At the r2SCAN level, BaP2N4 [I-4m2] shows a magnetic moment of 0.00 Bohr magnetons per atom.
At the r2SCAN level, GdMn4Al8 [I4/mmm] (remark: the magnetic order is undecided) shows a magnetic moment of 0.29 Bohr magnetons per atom.
According to PBEsol, ZnTe [F-43m] has a magnetic moment of 0.00 Bohr magnetons per atom.
At the r2SCAN level, BaIrGe2P [I4mm] shows a magnetic moment of 0.00 Bohr magnetons per atom.
According to r2SCAN, GdPt2Si2 [P4/nmm] has a magnetic moment of 0.00 Bohr magnetons per atom.
At the r²SCAN+rVV10 level, Na3GaP2 [Ibam] shows a magnetic moment of 0.00 Bohr magnetons per atom.
At the r²SCAN0 level, boron fluoride oxide [I-4] shows a magnetic moment of 0.00 Bohr magnetons per atom.
At the r²SCAN+D4 level, (PCl4)(ICl2) [P-421m] shows a magnetic moment of 0.00 Bohr magnetons per atom.